First-principles data

one-shot HSE06 on r²SCAN+rVV10 orbitals and geometries gives a free-standing (10-10) film of 8 cation layers cut from hexagonal (P-3m1) La2O3 (indexed on a 3.9 × 3.9 × 6.1 Å cell, bare) (remark: not checked against measurements; the k-mesh can miss a band edge) an IE (higher-E_vac face) of 5.69 eV, an ionization potential (IP) at the face with the lower vacuum level of 5.65 eV, an electron affinity of the surface with the higher vacuum level of 1.42 eV, an electron affinity χ at the face with the lower vacuum level of 1.38 eV and a calculated band-gap energy (counting any surface states) of 4.3 eV.
TASK predicts that oxygen vacancy with incorporated nitrogen near the interface between amorphous HfO2 and the amorphous InGaZn4O7 beneath it (1.0 Å into the amorphous HfO2 from interface 1) (remark: one site in one model; includes a wider rearrangement of the stack; the same calculation in HSE06 missed its lab check) has a trap energy ET − EV for the +5/+2 transition, with respect to the a-InGaZn4O7 valence band of 0.71 eV.
RPBE predicts that diffusion of the pair of substitutional P and a vacancy on Ni sites along the Σ5 (310)[001] symmetric tilt grain boundary in CsCl-type NiAl (remark: not checked against measurements) has a segregation energy relative to the same defect in bulk NiAl (negative = favourable) of -1.90 eV.
HSE06 predicts that a Be_Mg center in Zn7MgSe8 (F-43m, no. 216) (an ordered alloy) has an only stable charge state q of 0.00 e.
PBEsol on HSE06 geometries predicts that the (W_Hf + Lu_Hf) complex in baddeleyite-type hafnium dioxide (charge -1, spin 1, about C1 symmetry, nucleus: Hf with 7 O at 2.05 to 2.25 Å, 3.41 Å from the atom with the most spin) (remark: hardly checked against measurements for such a metal; the isotropic part lacks core polarization) has an A_iso(¹⁷⁷Hf) of 10.1 MHz and a ¹⁷⁷Hf dipolar HFC A_dip (A∥ = A_iso + 2A_dip) of -0.27 MHz.
RPBE//rev-vdW-DF2 predicts that the reaction cyclo[CH2CHCHCHCHCHCHCH]* → cyclo[CCHCH2CHCHCHCHCH]* + H* on Rh(100) has an Ea from the adsorbed reactant of 0.83 eV.
r²SCAN-D4/SMD//B3LYP-D4 predicts that In(OH)F(H2O)–OIn(OH)2(H2O) + H2O (aqueous In–O cleavage, In2O3 cluster model) (3 further explicit waters, in pure water, hydrolysis) (remark: this method missed its lab check; includes the metal's uptake of water; the metal may hold too few waters; forms with a further bridge, which can be much lower, were left out) has a ΔGRC relative to isolated reactants (T = 25 °C) of -73.5 kJ/mol, a Gibbs energy of the activated complex for indium–oxygen bond rupture minus that of the isolated reactants at 25 °C of -40.4 kJ/mol and a Gibbs energy ΔG of the post-reactive complex relative to the reactants at infinite separation (25 °C) of -43.7 kJ/mol.
r²SCAN+rVV10//rev-vdW-DF2 predicts that the reaction MoO2F2* → MoOF2* + O* on Mo(110) precovered with 10.7 F per nm² (1.12 nm² cell) (remark: the same calculation in rev-vdW-DF2 missed its lab check on clean surfaces' barriers; the layer has a lower arrangement that the search missed; the layer rearranges into a higher form than its reference, and a lower one may exist; the clean surface was searched harder than the layer; only an estimate, as no saddle converged) has a change in transition-state energy from the clean surface, with both energies relative to the gas of 0.97 eV.
LC-ωPBE-D3(BJ)/SMD//B3LYP-D4 gives the aqueous cleavage of the Si-H bond of SiF3-H by HF with H3O⁺ (3 further explicit waters, etchant at 1 mol/L, its parts already together, associative path) (remark: this method missed its lab check) a ΔGRC relative to isolated reactants (T = 25 °C) of 31.9 kJ/mol, a Gibbs energy of the first transition state relative to the separated reactants (Si-F forms, Si-O forms and H transfer, 25 °C) of 64.9 kJ/mol, a Gibbs free energy of the intermediate (adduct) relative to the separated reactants at 25 °C of 56.4 kJ/mol, a Gibbs free energy of TS2 (Si–H bond cleavage with H transfer) relative to the separated reactants at 25 °C of 76.5 kJ/mol and a Gibbs energy ΔG of the post-reactive complex relative to the reactants at infinite separation (25 °C) of -48.6 kJ/mol.
r²SCAN-D4//ωB97X-D3(BJ) predicts that the gas-phase ion-pair formation e⁻ + IrCp(vtms) → Ir(vtms)⁺ (rearranged) + Cp⁻ + e⁻ (vtms: vinyltrimethylsilane) (remark: not checked against measurements) has a thermochemical threshold Eth(0 K) of 8.15 eV.
r²SCAN+rVV10 gives the band of the antisymmetric deformation of CH3 bonded to Ru and Si (mixed with the antisymmetric deformation of CH3 bonded to Si; the higher in wavenumber of 2 such; 2 modes per cell) at the reacting site after the step SiHMe3 → SiMe3* + H* on bare Ru(0001) (1.0 nm² cell) (remark: such values missed their lab check in r2SCAN+rVV10; the product may have lower forms) a harmonic vibrational frequency (intensity-weighted average) of 1432 1/cm and a harmonic wavenumber after deuteration (H → D) of 1037 1/cm.
HSE06 gives the (Mo_In + Al_In) complex in bixbyite indium sesquioxide (charge +1, spin 1, on the In site with 6 O at a mean 2.18 Å and the In site with 6 O at a mean 2.19 Å, about C1 symmetry, nucleus: O with 1 Mo at 2.01 Å, 1 Al at 2.15 Å and 2 In at 2.25 to 2.28 Å, 2.01 Å from the atom with the most spin) (remark: the sign means little, as η is near 1) an e²qQ/h for ¹⁷O of -2.65 MHz and a nuclear quadrupole coupling asymmetry η of 0.90.
r2SCAN predicts that the (V_Si + O_i) complex in ruthenium monosilicide (Pm-3m, no. 221) (remark: not checked against measurements) has a formation energy relative to the most stable O site in the extreme Ru-rich limit, where a native defect has zero formation energy of 0.82 eV, a formation energy relative to the most stable O site in the extreme Si-rich limit, where a native defect has zero formation energy of 2.29 eV and a ΔEf relative to the most stable O site (midpoint chemical potentials) of 1.56 eV.
r²SCAN on r²SCAN+rVV10 geometries predicts that a C atom (in C2H6N; bonded to 3 H and N; one of 2 alike) of the adsorbed product of the step SiH(NMe2)3 → SiH(NMe2)2* + NMe2* on unpassivated germanium (100) in the p(2×2) tilted-dimer structure (coverage 0.78 per nm²) (remark: the product may have lower forms) has a Bader effective charge of carbon in the ground state of 0.43 e, a Bader charge of C with the core hole (hole charge included) of -0.77 e and a ΔN_Bader of the adsorbate (core-hole state minus ground state, overestimates charge transfer) of 0.22.
r2SCAN predicts that a Ga atom (bonded to 5 O; to 4 O without the defect; 2.59 Å from the defect) at an O vacancy with one H 2.6 Å away (charge -1; as H on metal; the missing O was bonded to 1 In, 1 Ga and 1 Zn; the metals nearest to the vacant site are In at 1.5 Å, Ga at 1.6 Å, Ga at 2.6 Å, Ga at 3.5 Å and Ga at 3.6 Å) in amorphous form of InGaZnO4 (remark: such values missed their lab check; a learned potential made the glass; the structure isn't a minimum in HSE06; metals trap two of the electrons, and in HSE06 such forms are almost never as stable as charge +1) has a C_Q(⁷¹Ga) of 30.2 MHz and an asymmetry parameter of the nuclear quadrupole interaction of 0.62.
HSE06 on r²SCAN+rVV10 geometries gives Mg/W co-substituted Pca2₁ HfO2 (Mg on 6.25% of cation sites, W on 6.25% of cation sites) (stress-free, one quasi-random Hf28Mg2W2O64 cell) (remark: not checked against measurements) a calculated band-gap energy (counting any defect levels) of 3.9 eV.